| formula | space group | case | method | remark | result |
|---|---|---|---|---|---|
| GaAs0.25Sb0.75/In0.3125Al0.6875P heterojunction (substrate: In0.3125Ga0.6875As(001)) | - | - | HSE06+SOC | - | ΔEc (In0.3125Al0.6875P relative to GaAs0.25Sb0.75) -0.237 eV; ΔEv (GaAs0.25Sb0.75 relative to In0.3125Al0.6875P) 1.37 eV; computed energy gap of GaAs0.25Sb0.75 0.692 eV; computed energy gap of In0.3125Al0.6875P 1.83 eV |
| Pd3P2S8(0001) [P-3m1] with an InSe(0001) [P6_3/mmc] overlayer | - | - | r2SCAN+rVV10 | - | work of separation 0.100 J/m^2; shortest distance across the interface 3.68 angstrom; interface dipole Δ 0.0701 eV |
| Pm-3m LaCd(100) on Fm-3m SrO(100) | - | - | r2SCAN+rVV10 | this method failed a lab check: work of separation | work of separation 0.845 J/m^2 |
| Fe4Ti3HfSb4 | P-43m | - | r2SCAN | - | E_f -0.35 eV atom⁻¹ |
| 1L-SnS in contact with VS2 | - | - | r2SCAN+rVV10 | - | rigid work of separation 0.386 J/m^2; out-of-plane spacing between the 2D layer and the electrode 3.06 angstrom; contact work function 5.68 eV; shift of the vacuum level caused by the 2D overlayer -0.830 eV |
| ZnRu | Pm-3m | - | r2SCAN | - | highest magnetic moment on any atom 1.09 Bohr magnetons; μ0M 0.50 T; unsigned degree of spin polarisation at EF 49 %; min(E_non-FM) − EFM 28 meV per magnetic atom |
| Zr3Te | Amm2 | partner: sapphire(0001) | r2SCAN+rVV10 | - | Wad on sapphire(0001) (r²SCAN+rVV10) 0.34 J/m^2; r2SCAN+rVV10 adhesion-to-cohesion ratio on (0001) sapphire 0.31 |
| MgSe2(100) [Pa-3] with a MgBr2(0001) [P-3m1] overlayer | - | - | r2SCAN+rVV10 | - | work of separation 0.177 J/m^2; shortest distance across the interface 3.48 angstrom; interface dipole Δ -0.111 eV |
| Ir(001) coating on wurtzite-structured ZnO(10−10) | - | - | r2SCAN+rVV10 | this method failed a lab check: a work of adhesion's change between two substrates | work of separation 2.28 J/m^2; work of adhesion (limited to the metal's work of cohesion) 2.28 J/m^2; contact angle θ 111 deg |
| V3B4(001) [Immm]/SrTiO3(100) [Pm-3m] | - | - | r2SCAN+rVV10 with HSE06 band edges | this method failed a lab check: a barrier's change between two metals on one substrate | Schottky barrier to the conduction band 0.245 eV; Schottky barrier to the valence band 3.09 eV |
| Ba2TiO4(001) [P2_1/c] with a NaCl(100) [Fm-3m] overlayer | - | - | r2SCAN+rVV10 | - | work of separation 0.486 J/m^2; shortest distance across the interface 2.28 angstrom; interface dipole Δ 1.33 eV |
| Sn(100) coating on Al2O3(100) (β-gallia type) | - | - | r2SCAN+rVV10 with HSE06 band edges | - | Schottky barrier to the conduction band 2.77 eV |